compound	symmetry	theory	Δn	index of refraction
BaC4O4	C2/m	r2SCAN, of the electrons alone, at long wavelengths	0.412	1.772
LiAlTe2	I-42d	r2SCAN, of the electrons alone, at long wavelengths	0.054	2.370